Simulation summary

Zr6NiTe2 (P-62m), +1.2% biaxial strain in the (0001) plane; RPBE; density of states within about 0.2 eV of the Fermi level: 0.672 states/eV per atom; energy relative to the unstrained cell: 3.863 meV/atom; mean in-plane stress, positive in tension: 2.273 GPa